normal-density amorphous SiO₂ generated by bond switching, reaction Si-O + H2O → Si-OH + H-O of one molecule with one Si-O bond, at one 1.62 Å bond picked for a low transition state, with the attacked Si bonded to 4 O, and the leaving O to 2 Si at an angle of 122° to the bond by PBE0-D3(BJ) on r²SCAN+rVV10 geometries (remark: barely checked against measurements; the glass is a bond-switching model; probably about 0.2 eV too low, to judge by coupled cluster on molecules; the attacked bond doesn't fully break) -> transition state energy ETS (referenced to the free gas and pristine glass) 0.38 eV, energy barrier relative to the most stable pre-reaction complex at the bond 0.91 eV
MgSiO₃ (amorphous), reaction Si-O + NH3 → Si-NH2 + H-O of one molecule with one Si-O bond, lowest found in a search over such bonds by r²SCAN+rVV10 (remark: barely checked against measurements; a learned potential made the glass; probably about 0.2 eV too low, to judge by coupled cluster on molecules; the search is unsure in glasses with a metal; the attacked bond doesn't fully break; a higher saddle may lie on the way) -> transition state energy ETS (referenced to the free gas and pristine glass) 0.26 eV
clean cobalt (0001) surface, reaction Ru(EtCp)2 → Ru(EtCp)* + EtCp* (Ru(EtCp)2 = bis(ethylcyclopentadienyl)ruthenium) at a full inhibitor layer of butanethiol (bound by BuSH → C4H9S* + ½ H2; 6.1 per nm²), 1.47 nm² cell by rev-vdW-DF2//r²SCAN+rVV10 (remark: not checked against measurements; a surface atom is drawn up, over an unknown barrier; the top may be a constrained point on the way into the layer) -> transition-state level, with the zero of energy at the separated reactants 4.55 eV, ΔE‡ shift of the TS level by the inhibitor (inhibited − uninhibited, best site on each) 4.93 eV
clean tungsten (110) surface, reaction Mo(NtBu)2(NMe2)2 → Mo(NtBu)2(NMe2)* + NMe2* (Mo(NtBu)2(NMe2)2 = bis(tert-butylimido)bis(dimethylamido)molybdenum) at a full inhibitor layer of bis(dimethylamino)dimethylsilane (bound by SiMe2(NMe2)2 → SiC4H12N* + C2H6N*; 1.3 per nm²), 1.48 nm² cell by rev-vdW-DF2//r²SCAN+rVV10 (remark: not checked against measurements; the inhibitors move aside, over an unknown barrier) -> transition-state level, with the zero of energy at the separated reactants 2.82 eV, activation barrier relative to the adsorbed state 3.47 eV, ΔE‡ shift of the TS level by the inhibitor (inhibited − uninhibited, best site on each) 7.57 eV
bare Pt(111), reaction Hf(MeCp)2Me2 → Hf(MeCp)Me2* + MeCp* (Hf(MeCp)2Me2 = dimethylbis(methylcyclopentadienyl)hafnium), 1.07 nm² cell by RPBE//r²SCAN+rVV10 (remark: r2SCAN+rVV10 missed its lab check on barriers; a higher saddle may lie on the way; crowded by its periodic images; its electronic state is in doubt; the saddle may be that of another motion) -> transition-state level, with the zero of energy at the separated reactants 1.37 eV
amorphous Si₃N₄ with 4.3×10¹⁴ cm⁻² NH₂ and 4.3×10¹⁴ cm⁻² NH, reaction [C11H19O2]* + Mo(CO)6 → [C11H19O2]Mo(CO)5* + CO at a full inhibitor layer of 2,2,6,6-tetramethyl-3,5-heptanedione (enol) (bound by Hthd + NH2* → C11H19O2* + NH3; 1.7 per nm²), less one molecule per cell,, 1.16 nm² cell by ωB97M-V//r²SCAN+rVV10 (remark: not checked against measurements; its edge-sharing tetrahedra may be unusually reactive; one patch of a glass that a learned potential made; the reference layer relaxed to a lower form; the slab has a lower form) -> transition-state level, with the zero of energy at the separated reactants 0.98 eV, activation barrier relative to the adsorbed state 1.72 eV, adsorbed-product state energy with respect to the isolated reactants 0.27 eV, ΔE, separated reactants → separated products 0.59 eV
SrTiO₃ (amorphous), reaction Ti-O + H2O → Ti-OH + H-O of one molecule with one Ti-O bond, at one 1.87 Å bond picked as typical, with the attacked Ti bonded to 4 O, and the leaving O to 2 Ti and 2 Sr at angles of 89°, 91° and 136° to the bond by PBE0-D3(BJ) on r²SCAN+rVV10 geometries (remark: barely checked against measurements; a learned potential made the glass; other bonds change too; probably about 0.2 eV too low, to judge by coupled cluster on molecules; the search is unsure in glasses with a metal; leaves out any barrier to the bond's final parting; a higher saddle may lie on the way) -> transition state energy ETS (referenced to the free gas and pristine glass) 0.55 eV
a-Al₂O₃ with a surface OH coverage of 7.2 per nm², reaction Si2H6 → SiH2(SiH3)* + H*, 1.11 nm² cell by r²SCAN+rVV10 (remark: this method missed its lab check on barriers; a lower path may exist; one patch of a glass that a learned potential made; the saddle may be that of another motion; the slab has a lower form) -> transition-state level, with the zero of energy at the separated reactants 0.77 eV
a-HfO₂ with a surface OH coverage of 6.7 per nm², reaction Ru(tmm)(CO)3 → Ru(tmm)(CO)2* + CO (Ru(tmm)(CO)3 = tricarbonyl(trimethylenemethane)ruthenium) at a full inhibitor layer of butylphosphonic acid (bound by BuPO3H2 + OH* → PC4H10O3* + H2O; 3.3 per nm²), less one molecule per cell,, 1.19 nm² cell by HSE06-D3(BJ)//r²SCAN+rVV10 (remark: not checked against measurements; an unconfirmed saddle; one patch of a glass that a learned potential made) -> transition-state level, with the zero of energy at the separated reactants 1.33 eV, activation barrier relative to the adsorbed state 2.18 eV, ΔE‡ shift of the TS level by the inhibitor (inhibited − uninhibited, best site on each) 0.61 eV
clean TiN(100) surface, reaction [C5H4N]* + MoO2Cl2 → Cl* + [C5H4N]MoO2Cl* at a full inhibitor layer of pyridine (bound by pyridine → C5H4N* + ½ H2; 4.5 per nm²), less one molecule per cell,, 1.78 nm² cell by rev-vdW-DF2//r²SCAN+rVV10 (remark: not checked against measurements; from a constrained structure, not a true saddle; the top may be a constrained point on the way into the layer) -> transition-state level, with the zero of energy at the separated reactants -0.19 eV
disordered RuO₂ on Ru(0001) with an OH density of 3.8 nm⁻² (ruthenium native-oxide model), reaction [C4H12NSi]* + Ru(tmm)(CO)3 → [C4H12NSi]Ru(tmm)(CO)2* + CO (Ru(tmm)(CO)3 = tricarbonyl(trimethylenemethane)ruthenium) at a full inhibitor layer of bis(dimethylamino)dimethylsilane (bound by SiMe2(NMe2)2 + H* → SiC4H12N* + C2H7N; 1.9 per nm²), less one molecule per cell,, 1.57 nm² cell by rev-vdW-DF2//r²SCAN+rVV10 (remark: not checked against measurements; an unconfirmed saddle; its electronic state is in doubt; one patch of a glass that a learned potential made) -> transition-state level, with the zero of energy at the separated reactants 1.34 eV, activation barrier relative to the adsorbed state 2.02 eV
LaAlO₃ (amorphous), reaction La-O + NH3 → La-NH2 + H-O of one molecule with one La-O bond, at one 2.33 Å bond picked as typical, with the attacked La bonded to 7 O, and the leaving O to 1 Al and 2 La at angles of 98° and 131° to the bond by r²SCAN+rVV10 (remark: barely checked against measurements; a learned potential made the glass; other bonds change too; probably about 0.2 eV too low, to judge by coupled cluster on molecules; the search is unsure in glasses with a metal) -> transition state energy ETS (referenced to the free gas and pristine glass) 1.69 eV, energy barrier relative to the most stable pre-reaction complex at the bond 0.24 eV
clean ruthenium (0001) surface, reaction HfCp(NMe2)3 → C11H22HfN3* + H* (by C-H scission; HfCp(NMe2)3 = (cyclopentadienyl)tris(dimethylamido)hafnium) at a full inhibitor layer of diethyl sulfide (bound by Et2S → C2H5S* + C2H5*; 2.5 per nm²), 1.57 nm² cell by rev-vdW-DF2//r²SCAN+rVV10 (remark: not checked against measurements; an unconfirmed saddle; the inhibitors move aside, over an unknown barrier) -> transition-state level, with the zero of energy at the separated reactants 0.56 eV, activation barrier relative to the adsorbed state 1.33 eV, ΔE‡ shift of the TS level by the inhibitor (inhibited − uninhibited, best site on each) 2.89 eV
amorphous SiBCN with 8% H (modelled as Si28B24N54C8H10), reaction B-C + H2O → B-OH + H-C of one molecule with one B-C bond, lowest found in a search over such bonds by r²SCAN+rVV10 (remark: barely checked against measurements; the glass is a bond-switching model; this glass's gap and easiest reactions may be those of defects; probably about 0.2 eV too low, to judge by coupled cluster on molecules; the molecule may have easier ways to react) -> transition state energy ETS (referenced to the free gas and pristine glass) -0.11 eV
hydrogenated amorphous SiCN with 39 atomic percent hydrogen (simulated as Si₃₆N₂₂C₂₈H₅₄), reaction Si-C + HF → Si-F + H-C of one molecule with one Si-C bond, mean over 3 typical bonds by PBE0-D3(BJ) on r²SCAN+rVV10 geometries (remark: barely checked against measurements; the glass is a bond-switching model; probably about 0.2 eV too low, to judge by coupled cluster on molecules) -> transition state energy ETS (referenced to the free gas and pristine glass) 1.85 eV, energy barrier relative to the most stable pre-reaction complex at the bond 2.26 eV
amorphous WO3 with 4.1 OH per nm² (a model of tungsten's native oxide), reaction O-[C5H13O2Si]* + Ru(EtCp)2 → O-Ru(EtCp)* + [C5H13O2Si]EtCp (Ru(EtCp)2 = bis(ethylcyclopentadienyl)ruthenium) at a full inhibitor layer of trimethoxy(propyl)silane (bound by Si(nPr)(OMe)3 + H* → SiC5H13O2* + CH4O; 2.0 per nm²), 1.46 nm² cell by HSE06-D3(BJ)//r²SCAN+rVV10 (remark: not checked against measurements; a structure isn't fully relaxed; from a constrained structure, not a true saddle; one patch of a glass that a learned potential made) -> transition-state level, with the zero of energy at the separated reactants 5.15 eV, activation barrier relative to the adsorbed state 6.03 eV
silicon-rich hydrogenated amorphous silicon nitride (SiN:H) with 13% H (modelled as Si52N56H16), reaction Si-Si + HF → Si-F + H-Si of one molecule with one Si-Si bond, lowest found in a search over such bonds by r²SCAN+rVV10 (remark: barely checked against measurements; the glass is a bond-switching model; probably about 0.2 eV too low, to judge by coupled cluster on molecules) -> transition state energy ETS (referenced to the free gas and pristine glass) 0.22 eV
clean copper (111) surface, reaction [C6H5S]* + HfCp(NMe2)3 → NMe2* + [C6H5S]Hf(C5H5)(NMe2)2 (HfCp(NMe2)3 = (cyclopentadienyl)tris(dimethylamido)hafnium) at a full inhibitor layer of benzenethiol (bound by PhSH → C6H5S* + ½ H2; 5.4 per nm²), 1.48 nm² cell by optB88-vdW//r²SCAN+rVV10 (remark: not checked against measurements; a surface atom is drawn up, over an unknown barrier; an inhibitor lifts off the surface, over an unknown barrier; from a constrained structure, not a true saddle) -> transition-state level, with the zero of energy at the separated reactants 0.55 eV, activation barrier relative to the adsorbed state 1.44 eV
hydroxylated monoclinic ZrO2(-111), with 4.5 bridging OH per nm², reaction O-H* + Ru(EtCp)2 → O-Ru(EtCp)* + EtCpH (Ru(EtCp)2 = bis(ethylcyclopentadienyl)ruthenium) at a full inhibitor layer of acetic acid (bound by AcOH + OH* → C2H3O2* + H2O; 4.5 per nm²), less one molecule per cell,, 1.33 nm² cell by optB88-vdW//r²SCAN+rVV10 (remark: not checked against measurements) -> transition-state level, with the zero of energy at the separated reactants 1.58 eV, activation barrier relative to the adsorbed state 2.88 eV, ΔE‡ shift of the TS level by the inhibitor (inhibited − uninhibited, best site on each) 1.04 eV, adsorbed-product state energy with respect to the isolated reactants 0.74 eV, ΔE, separated reactants → separated products 1.32 eV
amorphous Si₂N₂O surface terminated with 1.7 NH₂, 3.4 OH and 3.4 NH groups per nm², reaction N-H* + SiH4 → N-SiH3* + H2, 1.18 nm² cell by ωB97M-V//r²SCAN+rVV10 with a CCSD(T) cluster correction (remark: r2SCAN+rVV10 missed its lab check on barriers; its edge-sharing tetrahedra may be unusually reactive; one patch of a glass that a learned potential made; the slab has a lower form) -> transition-state level, with the zero of energy at the separated reactants 1.40 eV
bare Mo(110), reaction Mo(CO)6 → Mo(CO)6* (between the inhibitors) at a full inhibitor layer of trimethylamine (bound by NMe3 → C3H8N* + ½ H2; 3.3 per nm²), 1.54 nm² cell by r²SCAN+rVV10 (remark: not checked against measurements; the top may be a constrained point on the way into the layer) -> transition-state level, with the zero of energy at the separated reactants -0.56 eV
a-Ta₂O₅ with a surface OH coverage of 4.7 per nm², reaction O-[C4H12NSi]* + Ru(EtCp)2 → O-Ru(EtCp)* + [C4H12NSi]EtCp (Ru(EtCp)2 = bis(ethylcyclopentadienyl)ruthenium) at a full inhibitor layer of bis(dimethylamino)dimethylsilane (bound by SiMe2(NMe2)2 + H* → SiC4H12N* + C2H7N; 3.1 per nm²), less one molecule per cell,, 1.27 nm² cell by rev-vdW-DF2//r²SCAN+rVV10 (remark: not checked against measurements; from a constrained structure, not a true saddle; one patch of a glass that a learned potential made; the slab has a lower form) -> transition-state level, with the zero of energy at the separated reactants 4.23 eV, activation barrier relative to the adsorbed state 4.90 eV
a-TiO₂ with a surface OH coverage of 4.1 per nm², reaction Ru(tmm)(CO)3 → Ru(tmm)(CO)2* + CO (Ru(tmm)(CO)3 = tricarbonyl(trimethylenemethane)ruthenium) at a full inhibitor layer of acetylacetone (enol) (bound by Hacac + OH* → C5H7O2* + H2O; 2.0 per nm²), less one molecule per cell,, 1.46 nm² cell by optB88-vdW//r²SCAN+rVV10 (remark: not checked against measurements; from a constrained structure, not a true saddle; one patch of a glass that a learned potential made) -> transition-state level, with the zero of energy at the separated reactants 0.88 eV, activation barrier relative to the adsorbed state 1.85 eV, ΔE‡ shift of the TS level by the inhibitor (inhibited − uninhibited, best site on each) 0.16 eV
F-doped silicon oxide (SiOF) with 7 at.% F (amorphous Si₃₆F₈O₆₈ model), reaction Si-F + HCl → Si-Cl + HF of one molecule with one Si-F bond, at one 1.58 Å bond picked as typical, with the attacked Si bonded to F at 1.58, O at 1.60, O at 1.60 and O at 1.63 Å, and the leaving F to 1 Si by r²SCAN+rVV10 (remark: barely checked against measurements; the glass is a bond-switching model; probably about 0.2 eV too low, to judge by coupled cluster on molecules) -> transition state energy ETS (referenced to the free gas and pristine glass) 1.55 eV, energy barrier relative to the most stable pre-reaction complex at the bond 1.82 eV